Calculated properties

## tetragonal Bi₄CrTi₁₀Sb (#97)
r²SCAN results
E_f: -0.25 eV atom⁻¹

## orthorhombic PdMgEu (#62)
r²SCAN results
E_f: -0.60 eV atom⁻¹

## orthorhombic MnCuRb₂Cl₅ (#36)
r2SCAN+U+rVV10 results
E_f: -1.67 eV atom⁻¹

## rhombohedral Fe₉Mo₂Ta (#166)
r²SCAN results
E_f: 0.17 eV atom⁻¹